Simulation summary

clean (-111)-oriented monoclinic HfO2 surface, C atom (bonded to 2 H, O and C) of intact adsorbed EtOH, surface concentration Γ = 0.76 nm⁻²; r2SCAN on r2SCAN+rVV10 geometries; Q_Bader of C (ground state): 0.51 e; Bader charge on C in the core-hole state, including the charge of the hole: -0.57 e; Bader electrons gained by the adsorbate upon core-hole creation (overestimates the charge transfer): 0.15